Calculated properties

Task: estimate the HSE06 result for a sodium–sodium defect pair (NaZn–NaZn) in zincite (ZnO) (charge -1, spin 1/2, about Cs symmetry, nucleus: Na with 4 O at 2.14 to 2.27 Å, part of the defect, 2.27 Å from the atom with the most spin) (remark: the isotropic part lacks core polarization).
Answer: principal ²³Na hyperfine coupling constant (smallest in magnitude) 3.58 MHz, principal ²³Na hyperfine coupling constant (intermediate in magnitude) -8.79 MHz and ²³Na A-tensor eigenvalue with the largest absolute value -8.85 MHz

Q: What does TASK on r2SCAN geometries give for MgZnO2 (Pmc2₁) with 6.25% Nb substitution for Zn (1.3×10²¹ cm⁻³) (ordered alloy, periodic array of neutral dopants, at the undoped r2SCAN lattice, no spin-orbit coupling) (remark: not checked against measurements)?
A: The Nb contribution to the conduction band minimum is 2.2 % and the CBM spin splitting (minority − majority) is 0.100 eV.

Task: estimate the rev-vdW-DF2//r2SCAN+rVV10 result for the reaction O-Sn(NMe2)3* + OH → O-Sn(NMe2)2(OH)* + NMe2 (ligand's substitution by a radical; following O-H* + Sn(NMe2)4 → O-Sn(NMe2)3* + HNMe2; the grafted Sn is bonded to one O and one OH of the surface) on hydroxylated rutile SnO2(110) with terminal OH at 4.7 nm⁻² and bridging OH at 4.7 nm⁻² (1.29 nm² cell) (remark: not checked against measurements; sensitive to the slab's thickness; the starting surface has a lower form).
Answer: energy of the separated products relative to the separated reactants -1.63 eV

Task: estimate the r²SCAN result for an extra Co atom in borophosphosilicate glass with three B and two P to 14 Si (charge 0, mean over cells) (remark: not checked against measurements; the glass is a bond-switching model).
Answer: barrier for 10 Å migration out of its deepest site 2.13 eV

Q: What does G0W0@ωB97X-D3(BJ)//ωB97X-D3(BJ) give for gaseous In(AsH3) (name: (arsine)indium) (remark: not checked against measurements)?
A: The binding energy of occupied level 7 counted down from the HOMO, degenerate levels counted once is 13.7 eV, the binding energy of occupied level 8 counted down from the HOMO, degenerate levels counted once is 21.1 eV and the binding energy of occupied level 9 counted down from the HOMO, degenerate levels counted once is 23.6 eV.

Q: What does PBEsol on r2SCAN geometries give for vacancy-mediated migration of lanthanum in titanium nitride TiN in Fm-3m (on Ti's site, paired with a vacancy of Ti, rich limits set by the pure elements or spontaneous vacancies, ignoring other compounds) (remark: the same calculation in r2SCAN missed its lab check; diffusion in real samples may be far faster)?
A: The Q with thermal equilibrium vacancies (Ti-rich limit) is 5.90 eV and the Q with thermal equilibrium vacancies (N-rich limit) is 3.37 eV.

Task: estimate the ωB97X-D3(BJ) result for the gas-phase ligand exchange ScBr3 + TiCl4 → ScBr2Cl + TiBrCl3.
Answer: Sc-Cl bond length in the first product (bond formed by the reaction) 2.26 Å, Mayer's bond order for the new scandium-chlorine bond in the first-listed product 1.11, Hirshfeld charge of Sc in the first product 0.63 e, Ti-Br bond length in the second product (bond formed by the reaction) 2.30 Å, Ti-Br Mayer BO (bond formed, product 2) 1.21 and Ti Hirshfeld charge (product 2) 0.39 e

Q: What does r²SCAN give for InSb (F-43m) with Mg on 6.25% of the In sites (9.0×10²⁰ cm⁻³) (periodic array of neutral dopants, at the undoped r2SCAN+rVV10 lattice, no spin-orbit coupling) (remark: the same calculation in HSE06 missed its lab check)?
A: The absorption-edge blueshift is 0.743 eV, the hole optical mass is 0.420 mₑ and the bare plasma energy is 1.72 eV.

Task: estimate the PBE0-D3(BJ)/SMD//B3LYP-D4 result for splitting of Si(CH3)2(OH)–OSi(OH)3 (a cluster mimicking low-k organosilica) at the Si–O bond by H2F3⁻ under aqueous conditions (3 further explicit waters, etchant at 1 mol/L, associative path) (remark: this method missed its lab check).
Answer: overall free-energy barrier ΔG‡ (25 °C, largest climb from the reactants or any earlier minimum) 79.5 kJ mol⁻¹ and log10(k_Eyring/s⁻¹) per bond at 25 °C with 1 mol/L etchant -1.1

Q: What does LDA on r2SCAN+rVV10 geometries give for a free-standing rhombohedral (R3) HfO2(111) slab with 5 cation layers (indexed on a 5.1 × 5.1 × 5.1 Å cell, with 2 × (O replaced by 2 F) on each face per 44 Å² cell, faces named by its polarization as cut) (remark: not checked against measurements; the film left that phase as it relaxed, and what it became depends on the search)?
A: The excess energy normalised to surface area, averaged over both sides, taking the crystal and free HF and H2O at 0 K as zero is -0.422 J/m^2, the ΔE vs. bulk m-phase (P21/c) and free HF and H2O at 0 K is 67.0 meV per cation and the electron potential energy in vacuum outside the positive polar surface minus that outside the negative one is 0.00 eV.

Task: estimate the HISS result for a silicon–zinc defect pair (Si_i–Zn_Si) in diamond cubic Si (net spin 1 μB at charge +1 and 0 μB at charge 0) (remark: it has rearranged away from the named sites; such values missed their lab check).
Answer: classical (Franck-Condon) emission energy for radiative electron capture at charge +1 0.44 eV, E_opt (vertical), electron photoionization to the conduction band from charge 0 0.46 eV, vertical emission energy for radiative hole capture at charge state 0 0.96 eV and Franck-Condon photoionization energy for hole release from charge +1 0.98 eV

Q: What does r2SCAN+rVV10 on r2SCAN geometries give for the recoil ejection of O from the surface of hydroxylated anatase TiO2(001), with 4.7 terminal OH per nm² (kick along the outward normal to the O atom, which has 2 O-Ti bonds to the surface and lies 1.62 Å below the highest atom, 1.28 nm² cell at 0 K) (remark: not checked against measurements)?
A: The single-point removal energy of neutral O with no geometry optimization is 8.91 eV.

Q: What does PBEsol on r2SCAN geometries give for amorphous TaC with one added Nb atom (relaxed from the largest voids, mean over sites) (remark: not checked against measurements; a learned potential made the glass; an estimate, as the glass settled further at some sites; the glass settled further at some sites)?
A: The dissolution energy relative to bulk Nb is -1.80 eV.

Task: estimate the HSE06-D3(BJ) on r2SCAN+rVV10 geometries result for one S atom on free-standing monolayer h-BN with a single B vacancy whose 3 rim atoms are replaced by O (at the transition state for passing through) (remark: bonds of the sheet break open).
Answer: computed gap between the highest occupied and lowest unoccupied states at Γ for a sheet supercell of 71 atoms 4.08 eV

Task: estimate the LAK on r2SCAN+rVV10 geometries result for 2H-phase WSe2 (P63/mmc) with 2.08% Ge-for-Se substitution (dopant concentration 6.7×10²⁰ cm⁻³) (bulk layered crystal, periodic array of neutral dopants, at the undoped r2SCAN+rVV10 lattice, no spin-orbit coupling) (remark: not checked against measurements; the valence band edge is ill-defined).
Answer: doping-induced shift of the lowest VBM-derived level -0.104 eV, spectral weight of the lowest VBM-derived level 77 %, doping shift ΔEv of the second-lowest-energy component of the split VB edge 0.553 eV and spectral weight in the next-to-lowest level arising from valence band edge splitting 21 %

Task: estimate the rev-vdW-DF2 result for the transition state for Cl diffusion into Ti(0001) (1.9 Cl atoms/nm², between its most stable site on the surface and that up to 2.15 Å deep) (remark: magnetic, but relaxed without spin).
Answer: Δr_max (host atoms) 0.91 Å and E_strain(host) 1.88 eV

Task: estimate the TASK on r2SCAN geometries result for F-43m ZnTe containing 5.6×10²⁰ cm⁻³ of In_Zn defects (3.12% of Zn sites) (periodic array of neutral dopants, at the undoped r2SCAN+rVV10 lattice, no spin-orbit coupling) (remark: not checked against measurements).
Answer: ΔEV on doping (host-core aligned) -0.003 eV, unfolded spectral weight of the valence band maximum 99 %, indium character of the valence band edge 0.4 % and valence band edge spin splitting (minority minus majority) 0.014 eV

Q: What does PBE0-D3(BJ)/SMD//B3LYP-D4 give for the H3PO4-promoted aqueous hydrolysis of the B–O bond in the borosilicate glass model cluster B(OH)2–OSi(OH)3 (3 further explicit waters, etchant at 1 mol/L, associative path) (remark: this method missed its lab check)?
A: The product-complex free energy at 25 °C, referenced to the free reactants is 16.6 kJ mol⁻¹.

Q: What does LAK on r2SCAN geometries give for an H atom (neighbours Ga at 1.67 Å (which has 4 O), In at 1.88 Å (4 O); nearest O at 2.36 and 2.43 Å) at interstitial H (charge -1; as H on metal; nearest metals Ga at 1.7 Å, In at 1.9 Å, Ga at 2.8 Å, Ga at 3.0 Å and Ga at 3.0 Å) in amorphous multicomponent oxide with In, Ga and Zn cations in a mole ratio of 2:3:1 (remark: such values missed their lab check, which had only other elements; a learned potential made the glass; usually not the lowest form at this charge)?
A: The ²H quadrupole coupling constant C_Q is 0.072 MHz and the asymmetry ηQ of the quadrupole coupling tensor is 0.33.

Q: What does r²SCAN give for the lithium niobium oxide LiNbO3 in R3c (LiNbO3-type structure, in hydrostatic tension) (remark: past the first instability in r2SCAN)?
A: The ΔV/V0 at an average linear strain of 4% is 12.5 %.

Task: estimate the RPBE//r2SCAN+rVV10 result for the ligand transfer F* + HCOOH → HCOO* + HF, which hands HCOO to a top Zn atom (originally bonded to 5 F) on ZnF2 (110) (1.65 nm² cell) (remark: r2SCAN+rVV10 missed its lab check on barriers; the product has a lower form).
Answer: max_(i<j) (Ej − Ei) along the reaction path, including desorption 1.15 eV

Task: estimate the HSE06 on r2SCAN geometries result for Sb_Ga-doped α-Ga2O3 (R-3c) at 6.25% Ga-site occupancy (2.6×10^21 cm^-3) (periodic array of neutral dopants, at the undoped r2SCAN lattice, no spin-orbit coupling) (remark: not checked against measurements; one dopant per cell can't show mixed charge states).
Answer: host-band free-carrier count per dopant 0.00

Q: What does rev-vdW-DF2 give for atomic N on the Al/Ir-terminated IrAl(110) surface (the most weakly bound atom of an adsorbed layer of 5.9 N atoms/nm² (3 per cell), with the others left on the surface, most stable site) (remark: the layer reconstructs the surface, and other reconstructions may be lower; metastable, as a structure with two adatoms bonded lies lower)?
A: The lowest of the three N normal-mode frequencies in a rigid host is 334 cm^-1, the middle of three vibrational eigenfrequencies with only the N atom free to move is 418 cm^-1 and the N vibrational frequency (highest of three modes, frozen lattice) is 550 cm^-1.

Task: estimate the r2SCAN+rVV10 result for a single Cu adatom on Al(111) with Bi in a quarter of its top layer (remark: not checked against measurements; the adatom is metastable, as it's lower once it enters or rearranges the surface; the adatom is partly embedded, or the surface buckles under it; the added element's arrangement is assumed).
Answer: adatom migration barrier for hopping in the most favourable direction 0.380 eV and activation barrier for atomic exchange between the adatom and the surface layer 0.088 eV

Q: What does r2SCAN+rVV10 on r2SCAN geometries give for cleavage along a (100) plane doped with Ge at Mo sites in Mo in Im-3m (2.52 Ge per nm² or 1 per 4 primitive cells of the plane, neutral cell, cut between atomic planes 1.58 Å apart) (remark: not checked against measurements; r2SCAN probably overstates the clean faces' magnetism)?
A: The Griffith work of fracture after relaxation (both fracture surfaces together) is 6.67 J/m^2.

Task: estimate the HISS result for a copper–boron defect pair (Cu_i–B_Si) in low quartz (SiO2) (net spin 1 μB at charge +1 and 0 μB at charge 0) (remark: such values missed their lab check).
Answer: emission FWHM at 0 K for electron capture in charge state +1 0.57 eV and PL FWHM (0 K, hole capture, initial charge 0) 0.55 eV

Q: What does r2SCAN-D4//ωB97X-D3(BJ) give for the reactant complex of the gas-phase abstraction Rh(MeCp)(chd) + Cl → Rh(cyclo[C(CH2)CHCHCHCH])(chd) + HCl (doublet; chd: 1,3-cyclohexadiene) (remark: not checked against measurements)?
A: The H_rel (298 K, separated reactants as zero) is -200.2 kJ mol⁻¹.

Task: estimate the harmonic transition-state theory on optB88-vdW//rev-vdW-DF2 result for the reaction tmm* → CH2C(CH)CH2* + H* on Al/Cu-terminated η2-CuAl(001) (axes b < c < a) (tmm: trimethylenemethane) (remark: the same calculation in rev-vdW-DF2 missed its lab check on barriers).
Answer: log₁₀ of the forward rate constant kf (s⁻¹) at 200 °C -6.1, log₁₀ of the forward rate constant kf (s⁻¹) at 300 °C -2.7, log₁₀ of the forward rate constant kf (s⁻¹) at 400 °C -0.4 and log10(k_rev/s⁻¹) at 300 °C, per site at unit coverages 3.5

Q: What does r²SCAN give for a vacant Si site near the interface between a SiO2 overlayer and Si0.75Ge0.25(110) constrained to the in-plane lattice of Si (2.9 Å into the Si0.75Ge0.25 from interface 1, at a site bonded to 2 Ge + 2 Si) (remark: one site in one model; includes a wider rearrangement of the stack; the carrier is trapped on other atoms nearby; its rebonding leaves an atom further out short of a bond; not converged with the cell's size; the same calculation in HSE06 missed its lab check)?
A: The defect effective U parameter centered on charge state 0 is 0.89 eV and the defect effective U parameter centered on charge state -1 is -0.09 eV.

Q: What does DD-r2SCAN give for a manganese–beryllium defect pair (MnGa–BeGa) in wurtzite GaN (in its lowest form at each charge) (remark: not checked against measurements)?
A: The lowest principal value of the defect elastic dipole, q = +1, Fermi energy at the valence-band maximum (expansion positive) is -10.7 eV, the intermediate principal value of the force dipole tensor (elastic dipole, positive for dilation of the crystal) in the +1 charge state, EF at the valence band top is -9.5 eV and the largest eigenvalue of the defect force-dipole tensor at charge +1, with the Fermi level at the valence band edge (positive when the defect expands the lattice) is -6.9 eV.

Task: estimate the PBEsol on r2SCAN geometries result for vacancy-mediated migration of iron in molybdenum silicide Mo3Si in Pm-3n (on Mo's site, paired with a vacancy of Mo, rich limits set by the pure elements or spontaneous vacancies, ignoring other compounds) (remark: the same calculation in r2SCAN missed its lab check; an upper bound; diffusion in real samples may be far faster).
Answer: Q with thermal equilibrium vacancies (Mo-rich limit) 4.45 eV and Q with thermal equilibrium vacancies (Si-rich limit) 3.96 eV

Task: estimate the r²SCAN result for a hydrogen–hydrogen defect pair (H_i–H_i) in rhombohedral LaAlO3 in R-3c (charge +2, Ci symmetry, local vibrational mode: the highest of 5, shared by the defect's H and H).
Answer: harmonic vibrational frequency 3432 cm^-1 and harmonic LVM frequency ω after D substitution of both H atoms in the defect 2498 cm^-1